DFT results

HSE06 on r2SCAN geometries run on amorphous InGaZnO4 (cooled at 270 K/ps), Ga atom (bonded to 5 O at 1.91 to 1.98 Å), defect-free, quenched sample 5 (remark: such values missed their lab check; a learned potential made the glass) finished: C_Q(⁷¹Ga) = 20.9 MHz
LAK on r2SCAN geometries run on am-Ga2O3, Ga atom (neighbours O at 1.84, 1.89 and 1.90 Å; H at 1.56 Å; nearest metal Ga at 3.03 Å; 1.56 Å from the defect) at an O vacancy holding one H (charge +1; as H on metal; the missing O was bonded to 3 Ga; nearest metals Ga at 1.9 Å, Ga at 2.2 Å, Ga at 2.3 Å, Ga at 3.3 Å and Ga at 3.7 Å) (remark: such values missed their lab check; a learned potential made the glass) finished: C_Q(⁷¹Ga) = 24.8 MHz, ηQ = 0.78